Computed values

| Formula | Space group | lab value | Functional | Bulk modulus [GPa] |
|---|---|---|---|---|
| Sr5Rh2Pd2Ge4H5F | I-4m2 | - | r²SCAN | 56 |
| TiWNi$_{6}$ | P$\bar{6}$m2, hexagonal | - | r²SCAN | 242 |
| ThB$_{2}$N | R$\bar{3}$m, rhombohedral | - | PBEsol | 203 |
| Co$_{3}$Ni$_{2}$Pt$_{3}$Cu | C2, monoclinic | - | r²SCAN | 215 |
| LaAlTeO$_{6}$ | P312, trigonal | - | r²SCAN | 151 |
| Sc$_{2}$GeSe$_{4}$ | R$\bar{3}$m, rhombohedral | - | r2SCAN+D4 | 36 |
| Cs$_{6}$Ba$_{2}$Pd | P$\bar{3}$m1, trigonal | - | r2SCAN+rVV10 | 4 |
| Cr$_{2}$AlB$_{2}$ | Cmmm, orthorhombic | - | r²SCAN | 206 |
| Sr$_{2}$NiH$_{6}$ | Cmce, orthorhombic | - | r²SCAN | 46 |
| SiO$_{2}$ (silicon(IV) oxide) | Cc, monoclinic | SiO2 (amorphous, fused silica): bulk modulus 37 GPa (298 K, adiabatic) | r²SCAN | 21 |
| DyCu2BS4 | P3121 | - | r²SCAN | 92 |
| CuTiO$_{3}$ (copper(II) titanate) | P$\bar{1}$, triclinic | - | r²SCAN | 130 |
| Na$_{2}$LiMgB$_{6}$C$_{6}$ | R3, rhombohedral | - | r²SCAN | 141 |
| BaAg$_{9}$ | P$\bar{3}$1m, trigonal | - | r²SCAN | 59 |
| Li$_{4}$WO$_{5}$ | I4, tetragonal | - | r2SCAN+U | 76 |
| Sn3Ge5Si2O20 | P2 | - | r²SCAN | 235 |